Compound; System; Theory; Remark; Gallium-71 quadrupolar coupling C_Q [MHz]
amorphous Ga2O3; Ga atom (bonded to 4 O at 1.82 to 1.87 Å) (the lower in coupling of 2 such), defect-free, quenched sample 8; r2SCAN with semicore states; "such values missed their lab check; a learned potential made the glass"; -17.8